DFT results

Compound, Space group, Functional, Result
Ag2MgGeS2Te2, "Fmm2, orthorhombic", PET-OMat-S (machine-learned potential), G_Hill 12.01 GPa; Hill Young's modulus E_H 32.99 GPa; Hill-averaged Poisson ratio 0.373; aggregate compressional wave velocity V_P 3.523 km s⁻¹; isotropic aggregate V_S 1.584 km s⁻¹; Debye temperature from elastic wave velocities 176.4 K
Sc3As2S, "P-3m1, trigonal", PET-OMAD-S (machine-learned potential), average volume per atom 18.9 Å³/atom